Simulation summary

According to r²SCAN+rVV10 with independent particles and HSE06's gap, where absorption reaches 1 per μm, orthorhombic dicadmium stannate (remark: 0.76 eV above the gap) has a photon energy at α = 1 × 10⁴ cm⁻¹ of 2.86 eV.

According to r²SCAN+rVV10 with independent particles and HSE06's gap, where absorption reaches 1 per μm, Cs2CdGe4 in Imm2 (gap: HSE06, wavelength: 1550, thickness: 500) (remark: by direct transitions alone, 0.51 eV above the indirect gap) has a photon energy at α = 1 × 10⁴ cm⁻¹ of 2.18 eV.

According to r²SCAN with independent particles and HSE06's gap, where absorption reaches 1 per μm, Li3S2 in P2_1/c (gap: HSE06, wavelength: 330, thickness: 500) (remark: by direct transitions alone, 0.67 eV above the indirect gap) has a photon energy at α = 1 × 10⁴ cm⁻¹ of 3.47 eV.

According to r²SCAN+rVV10 with independent particles and HSE06's gap, where absorption reaches 1 per μm, Li4TiCuP3 in Imm2 (remark: by direct transitions alone, 0.43 eV above the indirect gap) has a photon energy at α = 1 × 10⁴ cm⁻¹ of 1.98 eV.

According to r²SCAN with independent particles and HSE06's gap, where absorption reaches 1 per μm, potassium monoxide (K2O) in Pnma has a photon energy at α = 1 × 10⁴ cm⁻¹ of 3.92 eV.

According to r²SCAN+D4 with independent particles and r²SCAN+D4's gap, where absorption reaches 1 per μm, 2H-molybdenum(IV) sulfide in P6_3/mmc (remark: by direct transitions alone, 0.68 eV above the indirect gap) has a photon energy at α = 1 × 10⁴ cm⁻¹ of 1.74 eV.

According to r²SCAN with independent particles and HSE06's gap, where absorption reaches 1 per μm, Mg2P2Se6 in R-3 (remark: 0.48 eV above the gap) has a photon energy at α = 1 × 10⁴ cm⁻¹ of 3.51 eV.

At the r²SCAN with independent particles and HSE06's gap, where absorption reaches 1 per μm level, cubic perovskite cesium trifluorostannate shows a photon energy at α = 1 × 10⁴ cm⁻¹ of 2.33 eV.

According to r²SCAN with independent particles and r²SCAN's gap, where absorption reaches 1 per μm, SrPtH4 in P4/mmm (remark: by direct transitions alone, 0.26 eV above the indirect gap) has a photon energy at α = 1 × 10⁴ cm⁻¹ of 0.51 eV.

At the an independent-particle absorption spectrum (r²SCAN, shifted to HSE06's gap) level, paraelectric antimony sulphoiodide in Pnma (remark: by direct transitions alone, 0.14 eV above the indirect gap) shows a photon energy at α = 1 × 10⁴ cm⁻¹ of 2.34 eV.

At the an independent-particle absorption spectrum (r²SCAN+rVV10, shifted to HSE06's gap) level, RbSnBrF2 in P2_1/m (remark: by direct transitions alone, 0.02 eV above the indirect gap) shows a photon energy at α = 1 × 10⁴ cm⁻¹ of 3.94 eV.

According to r²SCAN with independent particles and HSE06's gap, where absorption reaches 1 per μm, LiMg2TcN4 in Pmn2_1 (remark: by direct transitions alone, 0.09 eV above the indirect gap) has a photon energy at α = 1 × 10⁴ cm⁻¹ of 3.26 eV.

At the r²SCAN+rVV10 with independent particles and HSE06's gap, where absorption reaches 1 per μm level, Si2P4O3F2 in P2_1 (remark: by direct transitions alone, 0.05 eV above the indirect gap) shows a photon energy at α = 1 × 10⁴ cm⁻¹ of 1.24 eV.

According to an independent-particle absorption spectrum (r²SCAN, shifted to HSE06's gap), KNa2Au3H9 in I4/mmm (remark: by direct transitions alone, 0.07 eV above the indirect gap) has a photon energy at α = 1 × 10⁴ cm⁻¹ of 1.23 eV.

At the r²SCAN with independent particles and HSE06's gap, where absorption reaches 1 per μm level, cubic strontium titanium oxide in Pm-3m (remark: by direct transitions alone, 0.39 eV above the indirect gap) shows a photon energy at α = 1 × 10⁴ cm⁻¹ of 3.72 eV.

According to r²SCAN with independent particles and HSE06's gap, where absorption reaches 1 per μm, K2SeF6 in P-3m1 (remark: by direct transitions alone, 0.48 eV above the indirect gap) has a photon energy at α = 1 × 10⁴ cm⁻¹ of 5.73 eV.

At the r²SCAN+rVV10 with independent particles and HSE06's gap, where absorption reaches 1 per μm level, Ba2TaN3 in C2/c shows a photon energy at α = 1 × 10⁴ cm⁻¹ of 3.05 eV.

According to r²SCAN+rVV10 with independent particles and G0W0's gap, where absorption reaches 1 per μm, indium trichloride (InCl3) in C2/m (remark: by direct transitions alone, 0.12 eV above the indirect gap) has a photon energy at α = 1 × 10⁴ cm⁻¹ of 6.20 eV.

According to r²SCAN+rVV10 with independent particles and HSE06's gap, where absorption reaches 1 per μm, ordered Rb0.5K0.5Se in P-62m (gap: HSE06, wavelength: 480, thickness: 500) (remark: by direct transitions alone, 2.15 eV above the indirect gap) has a photon energy at α = 1 × 10⁴ cm⁻¹ of 4.00 eV.

According to r²SCAN with independent particles and LDA's gap, where absorption reaches 1 per μm, Ba2ZnH6 in Fm-3m (gap: own, wavelength: 589, thickness: 500) (remark: by direct transitions alone, 0.26 eV above the indirect gap) has a photon energy at α = 1 × 10⁴ cm⁻¹ of 1.65 eV.

According to r²SCAN with independent particles and HSE06's gap, where absorption reaches 1 per μm, Na3NbS4 in I-43m has a photon energy at α = 1 × 10⁴ cm⁻¹ of 2.71 eV.

At the r²SCAN+rVV10 with independent particles and HSE06's gap, where absorption reaches 1 per μm level, Bi3O2SCl3 in P4mm (gap: HSE06, wavelength: 589, thickness: 500) shows a photon energy at α = 1 × 10⁴ cm⁻¹ of 1.52 eV.

According to r²SCAN+rVV10 with independent particles and HSE06's gap, where absorption reaches 1 per μm, Li4Ta2O5 in Pmma has a photon energy at α = 1 × 10⁴ cm⁻¹ of 1.77 eV.

At the r²SCAN+D4 with independent particles and r²SCAN+D4's gap, where absorption reaches 1 per μm level, GeWO4 in Cc (remark: by direct transitions alone, 0.77 eV above the indirect gap) shows a photon energy at α = 1 × 10⁴ cm⁻¹ of 1.99 eV.

According to an independent-particle absorption spectrum (r²SCAN, shifted to G0W0's gap), Ba2TiGeO6 in Fm-3m has a photon energy at α = 1 × 10⁴ cm⁻¹ of 4.50 eV, a birefringence (λ = 230 nm) of 0.000, a refractive index at 230 nm of 2.81 and a calculated blueshift of the optical absorption onset from the electronic band gap of 0.07 eV.

According to r²SCAN+rVV10 with independent particles and HSE06's gap, where absorption reaches 1 per μm, chalcopyrite cadmium silicon diarsenide (gap: HSE06, wavelength: 589, thickness: 500) has a photon energy at α = 1 × 10⁴ cm⁻¹ of 1.77 eV.

At the r²SCAN with independent particles and HSE06's gap, where absorption reaches 1 per μm level, Zn3Al4Zr3N10 in R3m (gap: HSE06, wavelength: 589, thickness: 500) (remark: by direct transitions alone, 1.02 eV above the indirect gap) shows a photon energy at α = 1 × 10⁴ cm⁻¹ of 3.43 eV.

At the r²SCAN+rVV10 with independent particles and HSE06's gap, where absorption reaches 1 per μm level, Br2ClF in P21/m (remark: 0.30 eV above the gap) shows a photon energy at α = 1 × 10⁴ cm⁻¹ of 3.46 eV.

According to r²SCAN with independent particles and HSE06's gap, where absorption reaches 1 per μm, SrHg(SCN)4 in I222 (gap: HSE06, wavelength: 589, thickness: 500) (remark: by direct transitions alone, 0.17 eV above the indirect gap) has a photon energy at α = 1 × 10⁴ cm⁻¹ of 3.33 eV.

At the r²SCAN with independent particles and r²SCAN's gap, where absorption reaches 1 per μm level, BaAlGeH in P3m1 (remark: by direct transitions alone, 0.40 eV above the indirect gap) shows a photon energy at α = 1 × 10⁴ cm⁻¹ of 1.42 eV.

According to r²SCAN with independent particles and HSE06's gap, where absorption reaches 1 per μm, RbTi2O2F5 in Pmm2 (remark: 0.49 eV above the gap) has a photon energy at α = 1 × 10⁴ cm⁻¹ of 5.70 eV.

According to r²SCAN+rVV10 with independent particles and r²SCAN+rVV10's gap, where absorption reaches 1 per μm, InGeSe3 in R-3 (remark: by direct transitions alone, 0.64 eV above the indirect gap) has a photon energy at α = 1 × 10⁴ cm⁻¹ of 1.68 eV.